Computed values

[SOGGA11-X] rubidium indium iodide (Rb3InI4) (Cmmm): calculated smallest direct gap = 5.218 eV
[PBEsol] titanium copper sulfide (TiCu3S4) (I-42m): bulk modulus = 92 GPa
[r2SCAN] intermetallic AgCuIn (I4mm), (100) in-plane biaxial strain of -3% (remark: without LO-TO splitting): highest zone-center phonon = 159 cm⁻¹
[PBEsol] intermetallic V2Ni4AlGa5 (I4/mmm): longitudinal speed of sound in a polycrystal = 5.785 km/s, transverse speed of sound in a polycrystal = 2.974 km/s, elastic Debye temperature = 428.6 K
[PBEsol] HgZn3OTe3 (R3m): formation energy = -0.32 eV per atom
[r²SCAN+D4] Bi2Se2IBr (Pm): formation energy = -0.67 eV per atom
[r2SCAN] TaNbV3 (Cm): lowest optical phonon at the zone centre (negative if imaginary) = 130.0 cm⁻¹
[r2SCAN] Cu2InAlSe4 (I-4): formation energy = -0.65 eV per atom